Computed values

* Na$_2$Lu(CO$_3$)$_2$F (space group C2/c, no. 15): r²SCAN + spin-orbit coupling SOC-induced valence-band spin splitting 0.00 meV, spin-splitting parameter α of the valence band 0.00 eV Å, conduction-band spin splitting Δ$_c$ 0.00 meV, spin-splitting strength α in the conduction band 0.00 eV Å
* CdInF3 (space group C2/m): r²SCAN + spin-orbit coupling SOC-induced valence-band spin splitting 0.00 meV, spin-splitting parameter α of the valence band 0.00 eV Å, conduction-band spin splitting Δ$_c$ 0.00 meV, spin-splitting strength α in the conduction band 0.00 eV Å
* Sb$_4$(P$_2$Se$_6$)$_3$ (space group P2$_1$/c, no. 14): r²SCAN + spin-orbit coupling SOC-induced valence-band spin splitting 0.00 meV, spin-splitting parameter α of the valence band 0.00 eV Å, conduction-band spin splitting Δ$_c$ 0.00 meV, spin-splitting strength α in the conduction band 0.00 eV Å
* NaCa$_2$LaO$_4$ (space group P2/m, no. 10): r²SCAN + spin-orbit coupling SOC-induced valence-band spin splitting 0.00 meV, spin-splitting parameter α of the valence band 0.00 eV Å, conduction-band spin splitting Δ$_c$ 0.00 meV, spin-splitting strength α in the conduction band 0.00 eV Å
* C22H12N2O2S (space group P-1): r²SCAN + spin-orbit coupling SOC-induced valence-band spin splitting 0.00 meV, spin-splitting parameter α of the valence band 0.00 eV Å, conduction-band spin splitting Δ$_c$ 0.00 meV, spin-splitting strength α in the conduction band 0.00 eV Å
* CaPd2F6 (space group C2/c): r²SCAN + spin-orbit coupling SOC-induced valence-band spin splitting 0.00 meV, spin-splitting parameter α of the valence band 0.00 eV Å, conduction-band spin splitting Δ$_c$ 0.00 meV, spin-splitting strength α in the conduction band 0.00 eV Å
* Ac$_2$H$_2$SeS (space group P$\bar{3}$m1, no. 164): r²SCAN + spin-orbit coupling SOC-induced valence-band spin splitting 0.00 meV, spin-splitting parameter α of the valence band 0.00 eV Å, conduction-band spin splitting Δ$_c$ 0.00 meV, spin-splitting strength α in the conduction band 0.00 eV Å
* BaO$_2$ (barium peroxide) (space group Cmce, no. 64): r²SCAN + spin-orbit coupling SOC-induced valence-band spin splitting 0.00 meV, spin-splitting parameter α of the valence band 0.00 eV Å, conduction-band spin splitting Δ$_c$ 0.00 meV, spin-splitting strength α in the conduction band 0.00 eV Å
* C$_{16}$H$_{20}$N$_{10}$O$_8$Zn (space group P$\bar{1}$, no. 2): r²SCAN + spin-orbit coupling SOC-induced valence-band spin splitting 0.00 meV, spin-splitting parameter α of the valence band 0.00 eV Å, conduction-band spin splitting Δ$_c$ 0.00 meV, spin-splitting strength α in the conduction band 0.00 eV Å
* C$_{15}$H$_{16}$INO$_3$ (space group P2$_1$, no. 4): r²SCAN + spin-orbit coupling SOC-induced valence-band spin splitting 15 meV, spin-splitting parameter α of the valence band 0.08 eV Å, conduction-band spin splitting Δ$_c$ 2 meV
* Sr2PbO4 (space group Pbam): r²SCAN + spin-orbit coupling SOC-induced valence-band spin splitting 0.00 meV, spin-splitting parameter α of the valence band 0.00 eV Å, conduction-band spin splitting Δ$_c$ 0.00 meV, spin-splitting strength α in the conduction band 0.00 eV Å
* MgAlH$_5$ (space group C222$_1$, no. 20): r²SCAN + spin-orbit coupling SOC-induced valence-band spin splitting 0.00 meV, conduction-band spin splitting Δ$_c$ 0.00 meV
* ordered Cs$_{0.5}$Rb$_{0.5}$Se (space group P$\bar{6}$2m, no. 189): r²SCAN + spin-orbit coupling SOC-induced valence-band spin splitting 0.00 meV, conduction-band spin splitting Δ$_c$ 0.00 meV
* ordered Ba$_{1.5}$Ca$_{0.5}$SnO$_3$ (space group P$\bar{3}$m1, no. 164): r²SCAN + spin-orbit coupling SOC-induced valence-band spin splitting 0.00 meV, spin-splitting parameter α of the valence band 0.00 eV Å, conduction-band spin splitting Δ$_c$ 0.00 meV, spin-splitting strength α in the conduction band 0.00 eV Å
* alpha-Ti(HAsO$_4$)$_2$·H$_2$O: r²SCAN + spin-orbit coupling SOC-induced valence-band spin splitting 0.00 meV, spin-splitting parameter α of the valence band 0.00 eV Å, conduction-band spin splitting Δ$_c$ 0.00 meV, spin-splitting strength α in the conduction band 0.00 eV Å
* AsP3 (space group Cm): r²SCAN + spin-orbit coupling SOC-induced valence-band spin splitting 4 meV, spin-splitting parameter α of the valence band 0.48 eV Å, conduction-band spin splitting Δ$_c$ 0.00 meV, spin-splitting strength α in the conduction band 0.44 eV Å